Simulation summary

crystal  space group  case  functional  calculated electronic band gap [eV]
rhombohedral Ga$_3$B$_2$As$_5$  R3m  -  DFT-HSE06  0.83
Y5InN6  P2/m  +2.4% biaxial strain in the (010) plane  TASK  1.54